1. LiSrMgSiN$_3$ (C2/m, monoclinic): DFT-PBEsol K$_0$ 104 GPa
2. CaMg$_8$Y$_3$ (P3m1, trigonal): DFT-HSE06 N(E) within ~0.4 eV of E$_F$ 0.725 states/eV per atom
3. TaNb$_2$W$_2$Mo(010) slab (Amm2, orthorhombic), slab thickness = 4.5 Å: DFT-PBEsol N(E) within ~0.2 eV of E$_F$ 1.206 states/eV per atom
4. 4Hb-tantalum(IV) sulfide (P6$_3$/mmc, hexagonal), Li dopant on a Ta site (site 2 of 2), site fraction 1/12: SevenNet-l3i5 (machine-learned potential) (remark: doubtful: it includes the strain energy of another functional's geometry) energy of substitution 1.9 eV
5. AuSnSb$_2$(110) slab (I-42d, tetragonal), slab thickness = 9.0 Å: DFT-r2SCAN surface energy per unit area 0.4 J/m2
6. χ-WCo$_3$, Ti dopant on a Co site, site fraction 1/18: DFT-r2SCAN N(E) within ~0.4 eV of E$_F$ 0.668 states/eV per atom, spin polarisation near the Fermi level 8.63 %, net spin magnetization integrated over the cell 8.697 μB, highest spin moment of any atom 0.996 μB
7. CaF8LiU (I-4), oxygen substitutional on fluorine (3-fold site), 6.25% O doping: SOGGA11-X (remark: doubtful) theoretical largest eigenvalue gap in the neighborhood of the Fermi level 6.321 eV
8. lutetium orthovanadate (LuVO$_4$) (C2/c, monoclinic), Au dopant on a Lu site, site fraction 1/4: DFT-r2SCAN energy of substitution 12.1 eV